crystal, symmetry, case, theory, remark, result, experiment
trigonal Hg₃Zn₃Te₂SSe₃, "P31m, No. 157", -, Stillinger-Weber (force field), -, polycrystalline shear wave velocity 1.831 km s⁻¹; Debye temperature derived from elastic moduli 205.3 K, -
monoclinic RuNiGe₂, "P2₁, No. 4", -, PBE, -, formation enthalpy -0.26 eV per atom, -
triclinic Y₅In₃O₁₂, "P1, No. 1", -, PBEsol, -, direction-averaged optical dielectric constant 4.604; zero-frequency electronic refractive index (directional average) 2.146, -
rock-salt tin monoarsenide, "Fm3̄m, No. 225", "(0 0 1) slab, 17.1 Å thick film", RPBE+D3, doubtful: it includes the strain energy of another functional's geometry, surface formation energy 0.59 J/m², -
PbZnSSe, P3m1, "(11-20) surface, 5.9 Å film", PBEsol, "doubtful: the cells may differ in a second way, such as a distortion that only some of them made, so their differences needn't come from the stated change", ionization potential 5.23 eV, -
HgMg3S2Se2, P3m1, "(11-20) surface, 6.2 Å film", r2SCAN+D3(BJ), -, E_vac − E_CBM 3.66 eV, -
trigonal YGe₂SbTe₅, "P3m1, No. 156", "lead substituting for antimony, doped with 14.3% lead", r2SCAN+rVV10, -, calculated maximum bandgap in the neighbourhood of the Fermi energy 0.639 eV; calculated HOMO-LUMO gap 0.000 eV, -
GeSb₂Se₄, -, "chlorine substituting for selenium (next to 3 Ge) in a sheet, substituted fraction x = 1/16", PBEsol, -, lattice constant a 3.977 Å; distance between the outermost atomic planes 10.24 Å; average of the 3 shortest interatomic distances from the doping site 2.712 Å; areal strain based on area per atom 1.450 %, -
Li4PH, I41/a, "(001) surface, 15.1 Å film", HSE06@PBE, -, calculated E_g^dir 2.242 eV, -
rhombohedral Zn₅S₃Se₂, "R3m, No. 160", "(112̄0) slab, 7.7 Å thick film", LDA, -, ionization potential 6.18 eV, -
rutile vanadium(IV) oxide, -, "(1 0 0) slab, 6.9 Å thick film", PBE, -, WF 5.75 eV, VO2 (P21/c): work function = 4.81 eV
PdTaNbSe6, Cm, "sheet, 1 layer", PBE+D3(BJ), -, mean nearest-neighbour (NN) spacing 2.533 Å; distance between the outermost atomic planes 3.949 Å; lattice constant a 3.347 Å; lattice constant b 18.79 Å, -
Fe7CoNi6, P4/mmm, -, PBEsol, -, lattice constant a 2.465 Å; c 24.74 Å, -
monoclinic IrNi₇Ge₂Si₆, "Pm, No. 6", "neutral silicon antisite on the germanium site (next to 1 Ir, 5 Ni and 2 Si), 32 atoms per supercell, pure elements as reference", MACE-MPA-0 (machine-learned potential), -, E_f -0.48 eV, -
rock-salt magnesium selenide, "Fm3̄m, No. 225", -, PBE, -, calculated E_g^dir 2.406 eV, "MgSe (zincblende, F-43m): band gap = 4.0 eV"
NbSeTe, P-6m2, "neutral Nb vacancy (next to 6 Te), 24-atom cell", PBE+D3(BJ), -, average outward breathing displacement of the defect's nearest neighbours -0.014 Å; largest displacement of a host atom 0.077 Å, -
L12 AuAg₃, "Pm3̄m, No. 221", "(1 1 1) slab, 9.4 Å thick film", PBEsol, -, calculated band-gap energy 0.00 eV, -
CuSn4, Ccce, "(110) surface, 5.6 Å film", revPBE, -, WF 4.14 eV, -
anti-CdI2-type disilver monofluoride, -, "neutral native fluorine interstitial, 27-atom host supercell", PBE+D4, -, DOS within ~0.4 eV of E_F 0.116 states/eV per atom, -
beta-trisilicon tetranitride, -, "(0001) slab, 7.3 Å thick film", SCAN, doubtful: it includes the strain energy of another functional's geometry, surface formation energy 3.03 J/m², Si3N4 (phase not stated): mean surface energy = 1.8 J/m² (clean powder surface)
rhombohedral PbCdTe₂, "R3̄m, No. 166", "neutral cadmium antisite on the tellurium site, 28-atom host supercell", PBEsol, -, average outward breathing displacement of the defect's nearest neighbours 0.043 Å; largest displacement of a host atom 0.132 Å, -
trigonal Mg₃Zn₃TeSe₅, "P31m, No. 157", "antimony substituting for selenium (next to 1 Mg and 3 Zn), doped with 20% antimony", HSE06, doubtful, calculated maximum bandgap in the neighbourhood of the Fermi energy 2.099 eV; cell spin magnetic moment 0.000 μB; highest spin magnetic moment among all atomic sites 0.000 μB, -
ZnPbO₂, -, sheet, AM05, doubtful, ionization potential 3.49 eV, -
TaNbP2, Imm2, "(010) surface, 5.0 Å film", PBEsol, -, surface formation energy 3.02 J/m², -